Simulation summary

Calculations on the ZrCl* → Zr* + Cl* elementary step on the (110) facet of ZrAl3 in the D0₂₃ structure (Al termination) with rev-vdW-DF2 yield a breaking Zr-Cl bond distance at the TS of 3.53 angstrom, a modulus of the imaginary harmonic frequency of the transition structure on a rigid slab of 70 cm⁻¹, a net Bader charge of the adsorbate at the transition state of -0.22 e and a change in forward activation energy on including zero-point energy of -0.01 eV.